At the PBEsol level, orthorhombic Gd2Ni8SnGe in #71 shows a cell volume per atom of 14 Å3/atom. According to r2SCAN, monoclinic Cd5ZnS4TeSe in #6 has a formation energy per atom of -0.7 eV per atom. At the HSE06 level, monoclinic Ti2PdNiSi4 in #6 shows a density of states within about 0.2 eV of the Fermi energy of 0.241 states/eV per atom. At the PBEsol level, Lu2OS2 in P21/c (at 7.5 GPa) shows a calculated lowest direct bandgap of 2.387 eV. At the r2SCAN level, Ge4SiC in P3m1 (-3% biaxial strain in the (0001) plane) shows a density of states within about 0.2 eV of the Fermi energy of 0.143 states/eV per atom, a strain energy of 21.59 meV/atom and a mean biaxial stress (tension positive) of -6.112 GPa. At the mBJ level, Cd2Sn2AsSb3 in C2 (-2.25% biaxial strain in the (100) plane) (remark: doubtful: the gap is so narrow that the bands may be crossed or inverted) shows a calculated lowest direct bandgap of 0.128 eV. At the PBEsol level, tetragonal In2ScAl2N5 in #119 (on the lattice of In2GaAl2N5) shows a calculated bandgap of 1.3 eV. At the r2SCAN level, orthorhombic ZnMgSe2 in #26 shows a CBM effective mass of 0.18 m0. At the HSE06 level, tetragonal Ta2WGe2 in #127 shows a density of states within about 0.2 eV of the Fermi energy of 0.402 states/eV per atom. According to PBEsol, monoclinic Cu2SiSe3 in #8 (remark: doubtful: it relaxed to a cell whose proportions differ from the given one's by over 8%) has a R(589 nm) of 33.11 %, a refractive index at a wavelength of 589 nm of 3.431, an extinction coefficient k at 589 nm of 0.941, a refractive index at a wavelength of 193 nm of 2.225 and an extinction coefficient k at 193 nm of 2.004. At the HSE06 level, wolframite-type GaTaO4 (-1% biaxial strain in the (010) plane) shows a calculated lowest direct bandgap of 5.483 eV, a strain energy of 2.601 meV/atom and a mean biaxial stress (tension positive) of -3.950 GPa. According to r2SCAN, tetragonal CdMnO3 in #140 (remark: not the ground state) has a formation energy per atom of -1.7 eV per atom. According to r2SCANh, tetragonal CsRb2AsO4 in #121 has a calculated lowest direct bandgap of 4.775 eV. According to HSE06, ZnCrO2 in Cmmm has a total magnetic moment per atom of 0.0 Bohr magnetons per atom. According to HSE06+D3(BJ), monoclinic C5H10F6N2O4Se2 in #14 has a calculated bandgap of 5.5 eV. At the WC level, KSrCO3F in P-6m2 (-1% biaxial strain in the (0001) plane) shows a strain energy of 1.214 meV/atom and a mean biaxial stress (tension positive) of -1.254 GPa.